Calculated properties

HSEsol gives an atomically thin sheet of Bi2SbAsSe3Te3 (remark: doubtful: it includes the strain energy of another functional's geometry) an E_mix (reference: Bi2Sb2Se3Te3 and Bi2As2Se3Te3 sheets of the same type) of -0.515 meV atom⁻¹.